## CaMgRh2N2 (Fmmm, No. 69)
LDA results
near-Fermi-level density of states (DOS, window half-width ≈ 0.4 eV): 0.401 states/eV per atom

## TaNb3V4Al4 (Pmm2, No. 25)
optB86b-vdW results
near-Fermi-level density of states (DOS, window half-width ≈ 0.4 eV): 0.895 states/eV per atom

## Zr6Ti4MgAg (I4/mmm, No. 139)
GGA-PBEsol results
near-Fermi-level density of states (DOS, window half-width ≈ 0.4 eV): 1.125 states/eV per atom

## NbAg2 (P6/mmm)
GGA-PBEsol results
near-Fermi-level density of states (DOS, window half-width ≈ 0.4 eV): 0.389 states/eV per atom
Γ-point frequency of the computational cell's topmost phonon branch: 220.8 cm^-1